r2SCAN+rVV10 run on BuNH2 adsorbed on amorphous SiO2 with 4.1 F per nm², associative (non-dissociative) adsorption at 0.69 nm⁻² (remark: distant slab atoms move, so it may depend on the cell's size; one small patch, and a learned potential made the glass; the surface is metastable, as it has a lower form) finished: E_def,surf = 2.08 eV, energy cost of distorting the adsorbate from its free geometry to its adsorbed geometry = 0.05 eV, adsorbate-slab interaction energy, excluding deformation energies = -3.10 eV, nonlocal correlation contribution to the adsorption energy (dispersion) = -0.32 eV
r2SCAN+rVV10 run on (benzene)(1,3-cyclohexadiene)ruthenium adsorbed on Si(100)-(2×1), with one H on each dimer atom, associative (non-dissociative) adsorption at 0.85 nm⁻² finished: E_def,surf = 0.00 eV, energy cost of distorting the adsorbate from its free geometry to its adsorbed geometry = 0.01 eV, adsorbate-slab interaction energy, excluding deformation energies = -0.57 eV, nonlocal correlation contribution to the adsorption energy (dispersion) = -0.45 eV
r2SCAN+rVV10 run on SiMe2Cl2 adsorbed on TiN(111), with a full layer of NH in the places of the next N, associative (non-dissociative) adsorption at 1.08 nm⁻² (remark: an idealized termination) finished: E_def,surf = 0.04 eV, energy cost of distorting the adsorbate from its free geometry to its adsorbed geometry = 0.00 eV, adsorbate-slab interaction energy, excluding deformation energies = -0.51 eV, nonlocal correlation contribution to the adsorption energy (dispersion) = -0.35 eV
r2SCAN+rVV10 run on Me2NNH2 adsorbed on hydroxylated α-Al2O3(0001), with 15.3 bridging OH per nm², associative (non-dissociative) adsorption at 0.73 nm⁻² finished: E_def,surf = 0.08 eV, energy cost of distorting the adsorbate from its free geometry to its adsorbed geometry = 0.02 eV, adsorbate-slab interaction energy, excluding deformation energies = -0.96 eV, nonlocal correlation contribution to the adsorption energy (dispersion) = -0.28 eV
r2SCAN+rVV10 run on acetic acid adsorbed on β-Si3N4(0001) with 6.0 NH2 and 6.0 NH per nm², associative (non-dissociative) adsorption at 0.67 nm⁻² finished: E_def,surf = 0.17 eV, energy cost of distorting the adsorbate from its free geometry to its adsorbed geometry = 0.18 eV, adsorbate-slab interaction energy, excluding deformation energies = -1.11 eV, nonlocal correlation contribution to the adsorption energy (dispersion) = -0.18 eV
r2SCAN+rVV10 run on HfCp2Me2 adsorbed on hydroxylated anatase TiO2(001), with 4.7 terminal OH per nm², associative (non-dissociative) adsorption at 0.78 nm⁻² (remark: the real surface's reconstruction is left out) finished: E_def,surf = 0.03 eV, energy cost of distorting the adsorbate from its free geometry to its adsorbed geometry = 0.05 eV, adsorbate-slab interaction energy, excluding deformation energies = -0.89 eV, nonlocal correlation contribution to the adsorption energy (dispersion) = -0.51 eV
r2SCAN+rVV10 run on hexafluoroacetylacetone (enol) adsorbed on fluorinated monoclinic HfO2(001), with 7.6 bridging F per nm², coverage 0.95 per nm², intact (remark: one of several forms of this termination; the surface is metastable, as it has a lower form; at best metastable, as a reacted form is lower in r2SCAN+rVV10) finished: E_def,surf = 1.65 eV, energy cost of distorting the adsorbate from its free geometry to its adsorbed geometry = 2.60 eV, adsorbate-slab interaction energy, excluding deformation energies = -5.62 eV, nonlocal correlation contribution to the adsorption energy (dispersion) = -0.74 eV
r2SCAN+rVV10 run on trimethyl(pyrrolidino)silane adsorbed on bare θ-TaN(0001), ending in Ta, coverage 1.12 per nm², intact (remark: the surface is metastable, as it has a lower form; at best metastable, as a reacted form is lower in r2SCAN+rVV10) finished: E_def,surf = 0.18 eV, energy cost of distorting the adsorbate from its free geometry to its adsorbed geometry = 0.50 eV, adsorbate-slab interaction energy, excluding deformation energies = -1.94 eV, nonlocal correlation contribution to the adsorption energy (dispersion) = -0.86 eV
r2SCAN+rVV10 run on Mo(C6H6)2 adsorbed on Ru(0001), with a quarter layer of O in hcp hollows (2×2), coverage 0.99 per nm², intact (remark: at best metastable, as a reacted form is lower in r2SCAN+rVV10) finished: E_def,surf = 0.01 eV, energy cost of distorting the adsorbate from its free geometry to its adsorbed geometry = 0.03 eV, adsorbate-slab interaction energy, excluding deformation energies = -1.49 eV, nonlocal correlation contribution to the adsorption energy (dispersion) = -0.70 eV
r2SCAN+rVV10 run on atomic N adsorbed on 4H-SiC(0001), with one OH on each top Si atom, adsorbate surface density 1.02 × 10¹⁸ m⁻² (remark: an idealized termination; at best metastable, as a reacted form is lower in r2SCAN+rVV10) finished: E_def,surf = 0.00 eV, adsorbate-slab interaction energy, excluding deformation energies = -0.08 eV, nonlocal correlation contribution to the adsorption energy (dispersion) = -0.05 eV, adsorption-induced change in zero-point energy = 0.01 eV
r2SCAN+rVV10 run on MgCp2 adsorbed on a free monolayer of WSe2, associative (non-dissociative) adsorption at 0.66 nm⁻² finished: E_def,surf = 0.00 eV, energy cost of distorting the adsorbate from its free geometry to its adsorbed geometry = 0.00 eV, adsorbate-slab interaction energy, excluding deformation energies = -0.51 eV, nonlocal correlation contribution to the adsorption energy (dispersion) = -0.35 eV